DFT results

Formula  Space group  Case  measured  Theory  Remark  Surface energy [J m-2]
GaSnTe2  P4/mmm  (1 1 0) face, slab thickness = 12.2 Å  -  PBEsol  -  0.21
α-Cl2Zn  -  (1 1 0) face, slab thickness = 5.8 Å  -  PBE+D3  doubtful: it includes the strain energy of another functional's geometry  0.29
PbS2Ta  P6_3/mmc  (11-20) face, slab thickness = 6.8 Å  -  r2SCAN+SOC  doubtful: it includes the strain energy of another functional's geometry  1.02
anatase-type ZrO2  I41/amd  (001) surface, 10.8 Å film  ZrO2 (amorphous): mean surface energy 0.7 J/m² (surface enthalpy, derived from experimental data)  PBE  -  1.11